First-principles data

Q: What does r2SCAN give for an O atom (of a hydroxyl; neighbours Ga at 1.89 Å (which has 4 O), Ga at 1.92 Å (5 O); H at 0.972 Å; 0.97 Å from the defect) at interstitial H (charge -1; as a hydroxyl; nearest metals Ga at 2.6 Å, Ga at 2.6 Å, Ga at 2.8 Å, Ga at 3.4 Å and Zn at 3.4 Å) in amorphous indium gallium zinc oxide with an atomic ratio of In:Ga:Zn = 2:3:1 (remark: such values missed their lab check; a learned potential made the glass; it may ionize in a larger cell; metals trap two of the electrons, and in HSE06 such forms are almost never as stable as charge +1)?
A: The nuclear quadrupole coupling constant C_Q of ¹⁷O is 8.14 MHz and the EFG asymmetry parameter η is 0.52.

Task: estimate the LAK on r2SCAN geometries result for an O atom (bonded to 1 In and 3 Zn; 3.32 Å from the defect) at interstitial H (charge +1; as a hydroxyl; nearest metals In at 2.4 Å, Zn at 2.4 Å, In at 2.7 Å, Zn at 2.7 Å and In at 2.7 Å) in In-Zn-O in the amorphous phase (In:Zn at. ratio 1:1) (remark: such values missed their lab check; a learned potential made the glass).
Answer: nuclear quadrupole coupling constant C_Q of ¹⁷O 1.99 MHz

Task: estimate the LAK on r2SCAN geometries result for an O atom (bonded to 1 Ga and 2 Zn at 1.83 to 1.99 Å) in amorphous indium gallium zinc oxide with an atomic ratio of In:Ga:Zn = 1:3:6 (quenched sample no. 8, free of defects) (remark: such values missed their lab check; a learned potential made the glass).
Answer: nuclear quadrupole coupling constant C_Q of ¹⁷O 3.76 MHz

Q: What does HSE06 on r2SCAN geometries give for an O atom (bonded to 1 In and 2 Ga; 3.53 Å from the defect) at interstitial H (charge -1; as H on metal; nearest metals Ga at 1.8 Å, In at 2.1 Å, In at 2.4 Å, In at 3.3 Å and Ga at 3.5 Å) in In-Ga-O in the amorphous phase (In:Ga at. ratio 1:2) (remark: such values missed their lab check; a learned potential made the glass; usually not the lowest form at this charge; includes a lasting rearrangement of the glass)?
A: The nuclear quadrupole coupling constant C_Q of ¹⁷O is 5.48 MHz.

Task: estimate the HSE06 on r2SCAN geometries result for an O atom (bonded to 3 Ga; 2.48 Å from the defect) at an O vacancy holding two H (charge 0; as two H on metals; the missing O was bonded to 3 Ga; nearest metals Ga at 1.7 Å, Ga at 1.9 Å, Ga at 2.0 Å, Ga at 3.2 Å and Zn at 3.2 Å) in Ga-Zn-O in the amorphous phase (Ga:Zn at. ratio 5:1) (remark: such values missed their lab check; a learned potential made the glass; includes a lasting rearrangement of the glass).
Answer: nuclear quadrupole coupling constant C_Q of ¹⁷O 5.34 MHz

Q: What does r2SCAN give for an O atom (bonded to 2 Ga and 2 Zn; to 2 Ga and 1 Zn without the defect; 3.88 Å from the defect) at interstitial H (charge -1; as H on metal; nearest metals Zn at 1.7 Å, Zn at 1.7 Å, Zn at 3.2 Å, Ga at 3.3 Å and Ga at 3.3 Å) in amorphous Ga-Zn oxide (Ga:Zn = 1:1) (remark: such values missed their lab check; a learned potential made the glass; usually not the lowest form at this charge)?
A: The nuclear quadrupole coupling constant C_Q of ¹⁷O is 4.63 MHz and the EFG asymmetry parameter η is 0.10.

Q: What does r2SCAN give for an O atom (bonded to 1 In and 3 Zn; 3.38 Å from the defect) at interstitial H (charge -1; as a hydroxyl; nearest metals Zn at 2.2 Å, Zn at 2.4 Å, Zn at 2.5 Å, Zn at 2.5 Å and Zn at 2.6 Å) in In-Zn-O in the amorphous phase (In:Zn at. ratio 1:2) (remark: such values missed their lab check; a learned potential made the glass; it may ionize in a larger cell; metals trap two of the electrons, and in HSE06 such forms are almost never as stable as charge +1; includes a lasting rearrangement of the glass)?
A: The nuclear quadrupole coupling constant C_Q of ¹⁷O is -2.67 MHz and the EFG asymmetry parameter η is 0.20.

Task: estimate the r2SCAN result for an O atom (bonded to 2 Ga and 1 Zn; 2.82 Å from the defect) at an O vacancy (charge +2; the missing O was bonded to 2 Ga and 1 Zn; nearest metals Ga at 2.3 Å, Ga at 2.5 Å, Ga at 2.6 Å, Zn at 3.1 Å and Ga at 3.4 Å) in Ga-Zn-O in the amorphous phase (Ga:Zn at. ratio 2:1) (remark: such values missed their lab check; a learned potential made the glass).
Answer: nuclear quadrupole coupling constant C_Q of ¹⁷O 6.33 MHz and EFG asymmetry parameter η 0.34

Task: estimate the r2SCAN with semicore states result for an O atom (bonded to 4 In at 2.19 to 2.25 Å) in In-Zn-O in the amorphous phase (In:Zn at. ratio 5:1) (quenched sample no. 7, free of defects) (remark: such values missed their lab check; a learned potential made the glass).
Answer: nuclear quadrupole coupling constant C_Q of ¹⁷O 1.80 MHz

Q: What does r2SCAN give for an O atom (neighbours Ga at 1.79 Å (which has 4 O), In at 2.09 Å (5 O), In at 2.14 Å (4 O); 2.48 Å from the defect) at interstitial H (charge -1; as H on metal; nearest metals In at 1.9 Å, In at 2.1 Å, Ga at 2.8 Å, In at 3.0 Å and Ga at 3.0 Å) in amorphous indium gallium zinc oxide with an atomic ratio of In:Ga:Zn = 1:4:1 (remark: such values missed their lab check; a learned potential made the glass; usually not the lowest form at this charge)?
A: The nuclear quadrupole coupling constant C_Q of ¹⁷O is 5.33 MHz and the EFG asymmetry parameter η is 0.43.

Task: estimate the LAK on r2SCAN geometries result for an O atom (bonded to 4 In at 2.09 to 2.30 Å) in amorphous In-Ga oxide (In:Ga = 2:1) (defect-free, quenched sample 6) (remark: such values missed their lab check; a learned potential made the glass).
Answer: nuclear quadrupole coupling constant C_Q of ¹⁷O 2.84 MHz

Task: estimate the r2SCAN result for an O atom (bonded to 4 In; 3.10 Å from the defect) at an O vacancy holding one H (charge +1; as H on metal; the missing O was bonded to 4 In; nearest metals In at 1.9 Å, In at 2.1 Å, In at 2.4 Å, In at 2.6 Å and In at 3.3 Å) in amorphous In-Zn oxide (In:Zn = 2:1) (remark: such values missed their lab check; a learned potential made the glass).
Answer: nuclear quadrupole coupling constant C_Q of ¹⁷O 2.17 MHz and EFG asymmetry parameter η 0.48

Q: What does r2SCAN with semicore states give for an O atom (bonded to 4 Zn at 1.94 to 1.99 Å) in Ga-Zn-O in the amorphous phase (Ga:Zn at. ratio 1:5) (quenched sample no. 7, free of defects) (remark: such values missed their lab check; a learned potential made the glass)?
A: The nuclear quadrupole coupling constant C_Q of ¹⁷O is 2.08 MHz.

Task: estimate the HSE06 on r2SCAN geometries result for an O atom (bonded to 2 In, 1 Ga and 1 Zn; 3.69 Å from the defect) at an O vacancy (charge +2; the missing O was bonded to 1 In, 2 Ga and 1 Zn; nearest metals In at 2.1 Å, Zn at 2.3 Å, Ga at 2.4 Å, Ga at 2.4 Å and In at 2.8 Å) in amorphous In-Ga-Zn oxide (In:Ga:Zn = 1:3:2) (remark: such values missed their lab check; a learned potential made the glass).
Answer: nuclear quadrupole coupling constant C_Q of ¹⁷O 3.12 MHz

Q: What does r2SCAN give for an O atom (bonded to 1 Ga and 3 Zn; 2.75 Å from the defect) at an O vacancy holding two H (charge 0; as two H on metals; the missing O was bonded to 2 Ga and 1 Zn; nearest metals Zn at 1.7 Å, Ga at 2.3 Å, Ga at 2.3 Å, Zn at 3.4 Å and Ga at 3.4 Å) in Ga-Zn-O in the amorphous phase (Ga:Zn at. ratio 1:2) (remark: such values missed their lab check; a learned potential made the glass)?
A: The nuclear quadrupole coupling constant C_Q of ¹⁷O is 3.14 MHz and the EFG asymmetry parameter η is 0.82.

Q: What does HSE06 on r2SCAN geometries give for an O atom (bonded to 3 Ga; 3.13 Å from the defect) at an O vacancy with one H 2.5 Å away (charge -1; as H on metal; the missing O was bonded to 3 Ga; the metals nearest to the vacant site are Ga at 1.1 Å, Ga at 1.6 Å, Ga at 2.5 Å, Ga at 3.1 Å and Ga at 3.4 Å) in amorphous-phase Ga2O3 (remark: such values missed their lab check; a learned potential made the glass; metals trap two of the electrons)?
A: The nuclear quadrupole coupling constant C_Q of ¹⁷O is 6.32 MHz.

Task: estimate the r2SCAN with semicore states result for an O atom (bonded to 1 In and 3 Zn at 1.93 to 2.15 Å) in In-Zn-O in the amorphous phase (In:Zn at. ratio 1:5) (quenched sample no. 5, free of defects) (remark: such values missed their lab check; a learned potential made the glass).
Answer: nuclear quadrupole coupling constant C_Q of ¹⁷O -2.44 MHz

Q: What does LAK on r2SCAN geometries give for an O atom (bonded to 2 In and 2 Zn at 1.93 to 2.22 Å) in amorphous indium gallium zinc oxide with an atomic ratio of In:Ga:Zn = 3:2:1 (quenched sample no. 4, free of defects) (remark: such values missed their lab check; a learned potential made the glass)?
A: The nuclear quadrupole coupling constant C_Q of ¹⁷O is 2.40 MHz.

Q: What does HSE06 on r2SCAN geometries give for an O atom (bonded to 2 Ga and 2 Zn; 2.37 Å from the defect) at interstitial H (charge -1; as H on metal; nearest metals Zn at 1.6 Å, Ga at 1.8 Å, In at 2.8 Å, In at 3.1 Å and In at 3.3 Å) in amorphous In-Ga-Zn oxide (In:Ga:Zn = 2:1:2) (remark: such values missed their lab check; a learned potential made the glass; usually not the lowest form at this charge; the sign means little, as η is near 1)?
A: The nuclear quadrupole coupling constant C_Q of ¹⁷O is -3.42 MHz.

Q: What does HSE06 on r2SCAN geometries give for an O atom (bonded to 2 In and 1 Ga; 2.87 Å from the defect) at an O vacancy (charge +2; the missing O was bonded to 3 In and 1 Zn; nearest metals In at 2.2 Å, In at 2.4 Å, Zn at 2.7 Å, In at 2.7 Å and Zn at 2.9 Å) in amorphous indium gallium zinc oxide with an atomic ratio of In:Ga:Zn = 3:1:1 (remark: such values missed their lab check; a learned potential made the glass)?
A: The nuclear quadrupole coupling constant C_Q of ¹⁷O is -4.23 MHz.

Task: estimate the r2SCAN with semicore states result for an O atom (bonded to 3 In and 1 Zn at 1.91 to 2.50 Å) in amorphous indium gallium zinc oxide with an atomic ratio of In:Ga:Zn = 10:1:1 (quenched sample no. 7, free of defects) (remark: such values missed their lab check; a learned potential made the glass).
Answer: nuclear quadrupole coupling constant C_Q of ¹⁷O 2.00 MHz

Task: estimate the LAK on r2SCAN geometries result for an O atom (bonded to 3 Ga; 3.51 Å from the defect) at interstitial H (charge +1; as a hydroxyl; nearest metals Ga at 2.4 Å, Ga at 2.5 Å, Ga at 2.6 Å, Ga at 3.0 Å and Ga at 3.4 Å) in amorphous In-Ga oxide (In:Ga = 1:5) (remark: such values missed their lab check; a learned potential made the glass).
Answer: nuclear quadrupole coupling constant C_Q of ¹⁷O 4.35 MHz

Task: estimate the HSE06 on r2SCAN geometries result for an O atom (neighbours Ga at 1.87 Å (which has 4 O), Zn at 2.08 Å (4 O), In at 2.18 Å (6 O), In at 2.40 Å (6 O); 2.6 Å from the defect) at an O vacancy (charge +2; the missing O was bonded to 1 In and 2 Ga; nearest metals In at 2.4 Å, Ga at 2.4 Å, Zn at 2.7 Å, Zn at 2.8 Å and Zn at 3.0 Å) in amorphous indium gallium zinc oxide with an atomic ratio of In:Ga:Zn = 1:2:1 (remark: such values missed their lab check; a learned potential made the glass).
Answer: nuclear quadrupole coupling constant C_Q of ¹⁷O -3.34 MHz and EFG asymmetry parameter η 0.85

Task: estimate the r2SCAN result for an O atom (bonded to 1 In, 2 Ga and 1 Zn; 3.40 Å from the defect) at an O vacancy holding one H (charge -1; as H on metal; the missing O was bonded to 2 In and 1 Ga; nearest metals In at 1.8 Å, In at 1.8 Å, Ga at 2.1 Å, In at 3.1 Å and Ga at 3.2 Å) in amorphous indium gallium zinc oxide with an atomic ratio of In:Ga:Zn = 4:2:3 (remark: such values missed their lab check; a learned potential made the glass; it may ionize in a larger cell; metals trap two of the electrons, and in HSE06 such forms are almost never as stable as charge +1).
Answer: nuclear quadrupole coupling constant C_Q of ¹⁷O 2.01 MHz and EFG asymmetry parameter η 0.78

Task: estimate the LAK on r2SCAN geometries result for an O atom (bonded to 1 In, 1 Ga and 1 Zn; to 1 In, 2 Ga and 1 Zn without the defect; 2.79 Å from the defect) at interstitial H (charge -1; as a hydroxyl; nearest metals Ga at 2.4 Å, Ga at 2.6 Å, Ga at 2.6 Å, Zn at 2.7 Å and Zn at 2.8 Å) in amorphous indium gallium zinc oxide with an atomic ratio of In:Ga:Zn = 1:1:4 (remark: such values missed their lab check; a learned potential made the glass; it may ionize in a larger cell; metals trap two of the electrons, and in HSE06 such forms are almost never as stable as charge +1; includes a lasting rearrangement of the glass; the sign means little, as η is near 1).
Answer: nuclear quadrupole coupling constant C_Q of ¹⁷O 3.77 MHz

Task: estimate the r2SCAN result for an O atom (bonded to 1 Ga and 3 Zn; 2.88 Å from the defect) at an O vacancy with one H 2.3 Å away (charge +1; as H on metal; the missing O was bonded to 1 In, 1 Ga and 2 Zn; the metals nearest to the vacant site are Ga at 2.0 Å, Zn at 2.2 Å, Zn at 2.4 Å, In at 3.0 Å and Ga at 3.1 Å) in amorphous InGaZnO4 (remark: such values missed their lab check; a learned potential made the glass).
Answer: nuclear quadrupole coupling constant C_Q of ¹⁷O 1.48 MHz and EFG asymmetry parameter η 0.68

Q: What does r2SCAN give for an O atom (bonded to 1 In, 2 Ga and 1 Zn; to 2 In and 2 Ga without the defect; 2.81 Å from the defect) at two interstitial H from a split H2 (charge 0; as one H on metal and a hydroxyl; the metals nearest to either H are In at 1.7 Å, Zn at 2.5 Å, Ga at 2.6 Å, In at 2.6 Å and Ga at 3.0 Å) in amorphous In-Ga-Zn oxide (In:Ga:Zn = 2:1:1) (remark: such values missed their lab check; a learned potential made the glass; the structure isn't a minimum in HSE06)?
A: The nuclear quadrupole coupling constant C_Q of ¹⁷O is 3.52 MHz and the EFG asymmetry parameter η is 0.44.

Task: estimate the r2SCAN result for an O atom (neighbours In at 2.06 Å (which has 5 O), In at 2.14 Å (5 O), In at 2.36 Å (6 O), In at 2.42 Å (6 O); 3.62 Å from the defect) at an O vacancy (charge +2; the missing O was bonded to 4 In; nearest metals In at 2.1 Å, In at 2.2 Å, In at 2.4 Å, In at 2.6 Å and In at 3.5 Å) in In-Ga-O in the amorphous phase (In:Ga at. ratio 3:1) (remark: such values missed their lab check; a learned potential made the glass; the structure isn't a minimum in HSE06).
Answer: nuclear quadrupole coupling constant C_Q of ¹⁷O -2.68 MHz and EFG asymmetry parameter η 0.69

Q: What does r2SCAN give for an O atom (bonded to 2 Ga and 1 Zn; 3.02 Å from the defect) at interstitial H (charge -1; as a hydroxyl; nearest metals Zn at 2.5 Å, Ga at 2.5 Å, Zn at 2.6 Å, Ga at 2.7 Å and Zn at 2.8 Å) in amorphous indium gallium zinc oxide with an atomic ratio of In:Ga:Zn = 1:1:2 (remark: such values missed their lab check; a learned potential made the glass; metals trap two of the electrons, and in HSE06 such forms are almost never as stable as charge +1; includes a lasting rearrangement of the glass)?
A: The nuclear quadrupole coupling constant C_Q of ¹⁷O is 3.62 MHz and the EFG asymmetry parameter η is 0.62.

Task: estimate the r2SCAN result for an O atom (bonded to 1 In and 2 Ga; 3.74 Å from the defect) at an O vacancy holding one H (charge +1; as H on metal; the missing O was bonded to 1 In and 2 Ga; nearest metals Ga at 1.9 Å, In at 2.3 Å, Ga at 2.8 Å, In at 3.5 Å and In at 3.6 Å) in In-Ga-O in the amorphous phase (In:Ga at. ratio 1:1) (remark: such values missed their lab check; a learned potential made the glass).
Answer: nuclear quadrupole coupling constant C_Q of ¹⁷O 4.07 MHz and EFG asymmetry parameter η 0.26

Q: What does r2SCAN with semicore states give for an O atom (bonded to 4 In at 2.13 to 2.32 Å) in amorphous-phase In2O3 (quenched sample no. 5, free of defects) (remark: such values missed their lab check; a learned potential made the glass)?
A: The nuclear quadrupole coupling constant C_Q of ¹⁷O is -2.49 MHz.

Q: What does LAK on r2SCAN geometries give for an O atom (bonded to 4 In; 2.86 Å from the defect) at an O vacancy (charge +2; the missing O was bonded to 2 In and 1 Zn; nearest metals Zn at 1.9 Å, In at 1.9 Å, In at 2.3 Å, In at 3.1 Å and In at 3.2 Å) in amorphous In-Ga-Zn oxide (In:Ga:Zn = 4:1:1) (remark: such values missed their lab check; a learned potential made the glass)?
A: The nuclear quadrupole coupling constant C_Q of ¹⁷O is 2.06 MHz.